LiCrHfSe4 [P2/m] by r2SCAN shifted to the HSE06 gap → theoretical onset above band gap 0.17 eV, onset of direct absorption at 10 per μm 2.02 eV, direct absorption at 589 nm 28 per μm, efficiency of an ideal solar cell 0.5 μm thick by direct absorption 27.1 %